| formula | symmetry | system | theory | calculated smallest direct gap [eV] |
|---|---|---|---|---|
| Ag3AuI4 | P3m1 | -1.5% biaxial strain in the (0001) plane | PBE0@PBE | 2.504 |